* LuRhO3 (R3c, rhombohedral), (11-20) surface plane, on: cation: r²SCAN NH3 adsorption energy (ΔE_ads) at a cationic metal or metalloid center -1.74 eV
* InCrTeO6 (P-31c), (0001) surface: r²SCAN+U NH3 adsorption energy (ΔE_ads) at a cationic metal or metalloid center -1.72 eV
* ceria (CeO2) (Fm-3m), (111) surface: r²SCAN NH3 adsorption energy (ΔE_ads) at a cationic metal or metalloid center -0.58 eV
* petedunnite (CaZnSi2O6), (110) surface plane, on: cation: r²SCAN NH3 adsorption energy (ΔE_ads) at a cationic metal or metalloid center -1.18 eV